Calculated properties

1. hydroxylated α-cristobalite SiO2(101) (single silanols, 4.9 OH/nm²), band of the C-C stretch of CH3 bonded to C (mixed with the rock of CH3 bonded to C; skeletal bend at C bonded to three C and O; the higher in wavenumber of 2 such; 2 modes per cell) at the reacting site after the step O-HfCl3* + tBuOH → O-HfCl2(OtBu)* + HCl (earlier: HfCl4 binds at O-H and loses Cl as HCl), 1.6 nm² supercell: r²SCAN+rVV10 (remark: such values missed their lab check in r2SCAN+rVV10; the product may have lower forms) intensity-weighted mean harmonic frequency 1263 1/cm